Calculated properties

r2SCAN+rVV10 predicts that a free-standing (111) film of 5 cation layers cut from polar orthorhombic (Pca21) ZrO2 (polar axis c, 1×2 cell, with 3 × (OH⁻ added on the positive face and H⁺ added on the negative face) per 92 Å² cell) (remark: not checked against measurements; sensitive to the arrangement of H; the k-mesh can miss a band edge) has an electron affinity from the bulk CBM at the positive polar surface of 2.17 eV and an electron affinity from the bulk CBM at the negative polar surface of 1.51 eV. one-shot HSE06 on r2SCAN+rVV10 orbitals and geometries predicts that a free-standing (010) film of 6 cation layers cut from polar orthorhombic (Pca21) HfO2 (polar axis c, 2×1 cell, bare) (remark: not checked against measurements; the k-mesh can miss a band edge) has an electron affinity from the bulk band edge for the surface with the higher vacuum level of 3.07 eV and an electron affinity from the bulk CBM at the surface with the lower vacuum level of 3.04 eV.